Computed values

At the AM05 level, LiH [Fm-3m] (-2% biaxial strain in the (001) plane) shows a total energy per atom referenced to zero strain of 2.099 meV/atom and a ⟨σ$_{∥}$⟩ (tension positive) of -2.178 GPa.
At the MACE-MPA-0 (machine-learned potential) level, Al$_{3}$GaZn$_{6}$O$_{12}$ [Cm] (-2% uniaxial strain along [001]) shows a total energy per atom referenced to zero strain of 1.727 meV/atom and a uniaxial stress (tension positive) of -2.486 GPa.
According to DFT (LDA), wurtzite beryllium oxide (+1% biaxial strain in the (0001) plane, other dimensions held) has a total energy per atom referenced to zero strain of 2.429 meV/atom and a ⟨σ$_{∥}$⟩ (tension positive) of 5.734 GPa.
According to DFT-r2SCAN, manganese aluminum (MnAl) [Pm$\bar{3}$m] (+3% shear strain between [110] and [001]) (remark: doubtful) has a total energy per atom referenced to zero strain of 4.928 meV/atom and a σ$_{shear}$ of 3.582 GPa.